Hf4SbAs2P (P-6m2), (11-20) surface, 7.5 Å film by HSE06 -> density of states within about 0.2 eV of the Fermi level 0.417 states/eV per atom
Au3In4Sb2 (Immm), (010) surface, 9.4 Å film by r2SCAN+SOC -> density of states within about 0.2 eV of the Fermi level 0.337 states/eV per atom
BaYPt2 (P4/mmm), (110) surface, 7.5 Å film by HSE12 (remark: doubtful: it includes the strain energy of another functional's geometry) -> surface energy 0.7 J/m2
LaSi2TaO8 (I-4), Cl(O) (site 2 of 2), 1 in 32 by PBEsol -> net spin moment of the cell 1 μB, largest spin moment on one atom 0.305 μB